## gaseous NiI(NH2), name: amidoiodonickel
ωB97X-D3(BJ) results
r(Ni-I): 2.422 Å
r(Ni-N): 1.778 Å
I-Ni-N bond angle: 180 °